Calculated properties

Compound; Symmetry; Method; Remark; Bulk over shear modulus; Longitudinal sound speed [km/s]; Transverse sound speed [km/s]; Mean sound speed [km/s]; Debye temperature [K]; Minimum lattice thermal conductivity [W/(m K)]
ZrTi3C2; P-3m1; DFT (r2SCAN); metallic, and in good metals electrons carry most of the heat; 2.56; 6.37; 3.23; 3.62; 443; 1.2